First-principles data

r2SCAN+rVV10 run on bare W(110) slab, surface W atom (bonded to 10 W, and to O and Cu of the adsorbate; level with the adsorbate-free surface's top heavy atom) beside the adsorbed product of the step Cu(acac)2 → Cu(acac)* + acac*, coverage 0.88 × 10¹⁴ cm⁻² (remark: the product may have lower forms) finished: shortest bond length W-W = 2.66 Å, longest bond length W-W = 3.29 Å, bond length W-O (to the adsorbate) = 2.14 Å, bond length W-Cu (to the adsorbate) = 2.53 Å